With LAK on r²SCAN geometries, we obtain for an In atom (bonded to 5 O at 2.04 to 2.33 Å) in amorphous oxide with a metal composition of In:Ga:Zn = 2:3:1 (sample 2, generated by quenching, no defect introduced) (remark: such values missed their lab check, which had only other elements; a learned potential made the glass) a QCC C_Q for In-115 of -215 MHz.
Calculations on an In atom (bonded to 6 O; 3.78 Å from the defect) at interstitial H (charge -1; as H on metal; nearest metals Zn at 1.7 Å, In at 2.0 Å, Ga at 2.5 Å, Zn at 3.0 Å and In at 3.1 Å) in amorphous oxide with a metal composition of In:Ga:Zn = 4:2:3 with HSE06 on r²SCAN geometries (remark: such values missed their lab check, which had only other elements; a learned potential made the glass; usually not the lowest form at this charge; includes a lasting rearrangement of the glass) yield a QCC C_Q for In-115 of 175 MHz.
Calculations on an In atom (bonded to 6 O at 2.07 to 2.33 Å) in amorphous In-Ga-Zn oxide (In:Ga:Zn = 10:1:1) (defect-free, quenched sample 1) with HSE06 on r²SCAN geometries (remark: such values missed their lab check, which had only other elements; a learned potential made the glass) yield a QCC C_Q for In-115 of 160 MHz.
Calculations on an In atom (with a share of the trapped electrons; neighbours O at 2.05, 2.20, 2.30 and 2.50 Å; nearest metal In at 2.90 Å; 3.86 Å from the defect) at interstitial H (charge -1; as a hydroxyl; nearest metals In at 2.7 Å, In at 2.9 Å, In at 2.9 Å, In at 3.0 Å and In at 3.2 Å) in amorphous In2O3 (a-In2O3) with HSE06 on r²SCAN geometries (remark: such values missed their lab check, which had only other elements; a learned potential made the glass; the structure isn't a minimum in HSE06; it may ionize in a larger cell; metals trap two of the electrons, and in HSE06 such forms are almost never as stable as charge +1; includes a lasting rearrangement of the glass) yield a QCC C_Q for In-115 of -362 MHz and an asymmetry parameter of the nuclear quadrupole interaction of 0.32.
Calculations on an In atom (bonded to 6 O; 3.62 Å from the defect) at an O vacancy holding two H (charge 0; as two H on metals; the missing O was bonded to 2 In, 1 Ga and 1 Zn; nearest metals Ga at 2.0 Å, In at 2.4 Å, Zn at 2.4 Å, In at 2.5 Å and In at 3.2 Å) in amorphous oxide with a metal composition of In:Ga:Zn = 4:1:1 with DFT-r2SCAN (remark: such values missed their lab check, which had only other elements; a learned potential made the glass) yield a QCC C_Q for In-115 of 63 MHz and an asymmetry parameter of the nuclear quadrupole interaction of 0.85.
Calculations on an In atom (bonded to 5 O at 2.06 to 2.16 Å) in amorphous indium zinc oxide with an atomic In:Zn ratio of 1:3 (sample 4, generated by quenching, no defect introduced) with DFT-r2SCAN (remark: such values missed their lab check, which had only other elements; a learned potential made the glass) yield a QCC C_Q for In-115 of 252 MHz and an asymmetry parameter of the nuclear quadrupole interaction of 0.83.
With LAK on r²SCAN geometries, we obtain for an In atom (bonded to 5 O; 3.23 Å from the defect) at an O vacancy holding two H (charge 0; as two H on metals; the missing O was bonded to 2 In and 2 Ga; nearest metals Ga at 1.8 Å, In at 2.1 Å, Ga at 2.4 Å, In at 2.5 Å and In at 3.6 Å) in a-InGaZnO4 model prepared by cooling at 270 K/ps (remark: such values missed their lab check, which had only other elements; a learned potential made the glass; the sign means little, as η is near 1) a QCC C_Q for In-115 of -233 MHz.
Calculations on an In atom (with a share of the trapped electrons; neighbours O at 2.11, 2.12, 2.23 and 2.63 Å; nearest metal In at 2.86 Å; 2.5 Å from the defect) at an O vacancy holding one H (charge -1; as H on metal; the missing O was bonded to 2 In and 1 Zn; nearest metals In at 2.0 Å, Zn at 2.3 Å, In at 2.5 Å, Ga at 2.8 Å and Ga at 3.4 Å) in amorphous oxide with a metal composition of In:Ga:Zn = 3:2:1 with HSE06 on r²SCAN geometries (remark: such values missed their lab check, which had only other elements; a learned potential made the glass; it may ionize in a larger cell; metals trap two of the electrons, and in HSE06 such forms are almost never as stable as charge +1) yield a QCC C_Q for In-115 of -352 MHz and an asymmetry parameter of the nuclear quadrupole interaction of 0.58.
With HSE06 on r²SCAN geometries, we obtain for an In atom (bonded to 5 O; 2.68 Å from the defect) at interstitial H (charge -1; as H on metal; nearest metals Zn at 1.7 Å, Zn at 1.7 Å, In at 2.7 Å, In at 3.2 Å and Zn at 3.4 Å) in amorphous In-Ga-Zn oxide (In:Ga:Zn = 2:1:2) (remark: such values missed their lab check, which had only other elements; a learned potential made the glass; usually not the lowest form at this charge) a QCC C_Q for In-115 of -202 MHz.
Calculations on an In atom (bonded to 6 O; to 5 O without the defect; 3.76 Å from the defect) at an O vacancy holding one H (charge -1; as H on metal; the missing O was bonded to 1 In, 1 Ga and 2 Zn; nearest metals Zn at 2.0 Å, In at 2.1 Å, Zn at 2.3 Å, Ga at 2.4 Å and Zn at 2.9 Å) in amorphous oxide with a metal composition of In:Ga:Zn = 5:1:6 with DFT-r2SCAN (remark: such values missed their lab check, which had only other elements; a learned potential made the glass; it may ionize in a larger cell; metals trap two of the electrons, and in HSE06 such forms are almost never as stable as charge +1; the sign means little, as η is near 1) yield a QCC C_Q for In-115 of -172 MHz and an asymmetry parameter of the nuclear quadrupole interaction of 0.93.
With HSE06 on r²SCAN geometries, we obtain for an In atom (neighbours O at 2.10, 2.14, 2.19 and 2.25 Å; H at 1.83 Å; nearest metal Ga at 3.17 Å; 1.83 Å from the defect) at an O vacancy holding one H (charge +1; as H on metal; the missing O was bonded to 2 In and 1 Ga; nearest metals In at 2.1 Å, In at 2.1 Å, Ga at 2.8 Å, Zn at 3.7 Å and Ga at 3.9 Å) in amorphous In-Ga-Zn oxide (In:Ga:Zn = 2:1:1) (remark: such values missed their lab check, which had only other elements; a learned potential made the glass; includes a lasting rearrangement of the glass) a QCC C_Q for In-115 of -174 MHz and an asymmetry parameter of the nuclear quadrupole interaction of 0.41.
With DFT-r2SCAN, we obtain for an In atom (bonded to 6 O; 3.85 Å from the defect) at interstitial H (charge -1; as a hydroxyl; nearest metals Zn at 2.3 Å, In at 2.5 Å, In at 2.6 Å, In at 2.8 Å and In at 2.8 Å) in amorphous indium zinc oxide with an atomic In:Zn ratio of 1:1 (remark: such values missed their lab check, which had only other elements; a learned potential made the glass; metals trap two of the electrons, and in HSE06 such forms are almost never as stable as charge +1; includes a lasting rearrangement of the glass) a QCC C_Q for In-115 of 101 MHz and an asymmetry parameter of the nuclear quadrupole interaction of 0.54.
Calculations on an In atom (bonded to 6 O; 3.26 Å from the defect) at interstitial H (charge -1; as H on metal; nearest metals Ga at 1.7 Å, In at 1.8 Å, Zn at 2.7 Å, In at 3.2 Å and In at 3.3 Å) in amorphous In-Ga-Zn oxide (In:Ga:Zn = 3:1:1) with DFT-r2SCAN (remark: such values missed their lab check, which had only other elements; a learned potential made the glass; usually not the lowest form at this charge) yield a QCC C_Q for In-115 of 196 MHz and an asymmetry parameter of the nuclear quadrupole interaction of 0.39.
With HSE06 on r²SCAN geometries, we obtain for an In atom (with a share of the trapped electrons; neighbours O at 2.21, 2.26, 2.31 and 2.65 Å; nearest metal Zn at 2.97 Å; 2.1 Å from the defect) at an O vacancy holding one H (charge -1; as H on metal; the missing O was bonded to 1 In, 1 Ga and 1 Zn; nearest metals Ga at 2.0 Å, In at 2.1 Å, Zn at 2.4 Å, In at 3.2 Å and Zn at 3.5 Å) in amorphous In-Ga-Zn oxide (In:Ga:Zn = 1:1:4) (remark: such values missed their lab check, which had only other elements; a learned potential made the glass; it may ionize in a larger cell; metals trap two of the electrons, and in HSE06 such forms are almost never as stable as charge +1) a QCC C_Q for In-115 of -231 MHz and an asymmetry parameter of the nuclear quadrupole interaction of 0.79.
Calculations on an In atom (neighbours O at 2.00, 2.04, 2.23 and 2.39 Å; H at 1.81 Å; nearest metal Ga at 3.26 Å; 1.63 Å from the defect) at an O vacancy holding one H (charge -1; as H on metal; the missing O was bonded to 3 In; nearest metals In at 1.6 Å, In at 2.1 Å, Ga at 3.1 Å, In at 3.5 Å and In at 3.6 Å) in amorphous In-Ga oxide (In:Ga = 1:1) with DFT-r2SCAN (remark: such values missed their lab check, which had only other elements; a learned potential made the glass; it may ionize in a larger cell; metals trap two of the electrons, and in HSE06 such forms are almost never as stable as charge +1) yield a QCC C_Q for In-115 of 340 MHz and an asymmetry parameter of the nuclear quadrupole interaction of 0.71.
Calculations on an In atom (with a share of the trapped electrons; neighbours O at 2.11, 2.15 and 2.17 Å; nearest metal In at 2.71 Å; 2.01 Å from the defect) at an O vacancy holding one H (charge -1; as H on metal; the missing O was bonded to 2 In and 1 Ga; nearest metals In at 2.0 Å, In at 2.0 Å, In at 3.4 Å, In at 3.4 Å and In at 3.5 Å) in amorphous In-Ga oxide (In:Ga = 3:1) with HSE06 on r²SCAN geometries (remark: such values missed their lab check, which had only other elements; a learned potential made the glass; metals trap two of the electrons, and in HSE06 such forms are almost never as stable as charge +1) yield a QCC C_Q for In-115 of -498 MHz and an asymmetry parameter of the nuclear quadrupole interaction of 0.05.
With LAK on r²SCAN geometries, we obtain for an In atom (bonded to 5 O and 1 H; to 6 O without the defect; 1.90 Å from the defect) at interstitial H (charge -1; as H on metal; nearest metals Ga at 1.7 Å, In at 1.9 Å, Zn at 2.2 Å, Ga at 3.0 Å and In at 3.4 Å) in amorphous oxide with a metal composition of In:Ga:Zn = 3:1:2 (remark: such values missed their lab check, which had only other elements; a learned potential made the glass; the structure isn't a minimum in HSE06; usually not the lowest form at this charge) a QCC C_Q for In-115 of 157 MHz.
With LAK on r²SCAN geometries, we obtain for an In atom (bonded to 6 O; to 5 O without the defect; 2.74 Å from the defect) at an O vacancy holding two H (charge +2; as one H on metal and a hydroxyl; the missing O was bonded to 2 In, 1 Ga and 1 Zn; nearest metals Zn at 2.0 Å, Ga at 2.1 Å, In at 2.5 Å, In at 2.9 Å and Ga at 3.2 Å) in amorphous oxide with a metal composition of In:Ga:Zn = 1:2:1 (remark: such values missed their lab check, which had only other elements; a learned potential made the glass) a QCC C_Q for In-115 of -234 MHz.
With DFT-r2SCAN, we obtain for an In atom (bonded to 5 O; to 6 O without the defect; 2.74 Å from the defect) at an O vacancy (charge 0; the missing O was bonded to 1 In, 2 Ga and 1 Zn; nearest metals Ga at 1.7 Å, Ga at 1.7 Å, Zn at 1.8 Å, In at 2.7 Å and Ga at 3.2 Å) in amorphous oxide with a metal composition of In:Ga:Zn = 1:3:6 (remark: such values missed their lab check, which had only other elements; a learned potential made the glass) a QCC C_Q for In-115 of 275 MHz and an asymmetry parameter of the nuclear quadrupole interaction of 0.66.
Calculations on an In atom (bonded to 6 O; 2.24 Å from the defect) at an O vacancy (charge +2; the missing O was bonded to 3 In and 1 Zn; nearest metals In at 2.1 Å, In at 2.2 Å, Zn at 2.4 Å, In at 2.8 Å and Zn at 3.5 Å) in amorphous oxide with a metal composition of In:Ga:Zn = 1:1:2 with HSE06 on r²SCAN geometries (remark: such values missed their lab check, which had only other elements; a learned potential made the glass; includes a lasting rearrangement of the glass) yield a QCC C_Q for In-115 of 274 MHz.
With LAK on r²SCAN geometries, we obtain for an In atom (bonded to 6 O; 3.82 Å from the defect) at an O vacancy holding one H (charge +1; as H on metal; the missing O was bonded to 3 In and 1 Zn; nearest metals In at 1.9 Å, In at 2.5 Å, In at 2.5 Å, Zn at 2.6 Å and In at 3.3 Å) in amorphous oxide with a metal composition of In:Ga:Zn = 5:1:3 (remark: such values missed their lab check, which had only other elements; a learned potential made the glass; includes a lasting rearrangement of the glass) a QCC C_Q for In-115 of 105 MHz.
Calculations on an In atom (bonded to 6 O at 2.09 to 2.30 Å) in amorphous indium zinc oxide with an atomic In:Zn ratio of 5:1 (sample 1, generated by quenching, no defect introduced) with HSE06 on r²SCAN geometries (remark: such values missed their lab check, which had only other elements; a learned potential made the glass) yield a QCC C_Q for In-115 of -196 MHz.
Calculations on an In atom (bonded to 6 O at 2.11 to 2.46 Å) in amorphous oxide with a metal composition of In:Ga:Zn = 2:1:3 (sample 1, generated by quenching, no defect introduced) with HSE06 on r²SCAN geometries (remark: such values missed their lab check, which had only other elements; a learned potential made the glass) yield a QCC C_Q for In-115 of -142 MHz.